First-principles data

Ta(CH3)3Cl2 adsorbed on the N-terminated (10-11) surface of ε-TaN by rev-vdW-DF2 (remark: some starts fell apart, so it may be short-lived) => intra-adsorbate C–H bond length 1.15 Å, largest Ta-Cl bond length inside the adsorbate 2.66 Å
adsorbed C2H4 on NiAl(110) (mixed Al/Ni termination, Al(CH3) precoverage 6.4 nm⁻²), 0.94 nm² cell by rev-vdW-DF2 => intra-adsorbate C–H bond length 1.09 Å, d_C–C of the adsorbed species 1.33 Å
CH4/Mo5Si3(110) (Si-terminated) by rev-vdW-DF2 => intra-adsorbate C–H bond length 1.10 Å
MoCp2 adsorbed on Mo/N-terminated β-Mo2N(001) by rev-vdW-DF2 => intra-adsorbate C–H bond length 1.15 Å